* beta-Ga2O3 (space group C2/m), Se on O's site, charge +3, spin 1/2, on the O site with 3 Ga at a mean 1.91 Å, about C1 symmetry, nucleus: Se with 1 O at 1.78 Å and 3 Ga at 2.51 to 2.89 Å, part of the defect and with the most spin: HSE06 (remark: this charge is never the stable one; the isotropic part lacks core polarization; in a test radical the isotropic part was over 25% off the all-electron value) smallest-magnitude principal value of the ⁷⁷Se hyperfine tensor -309 MHz, principal Se-77 HFCC of intermediate magnitude -316 MHz, largest-magnitude principal value of the ⁷⁷Se hyperfine tensor 770 MHz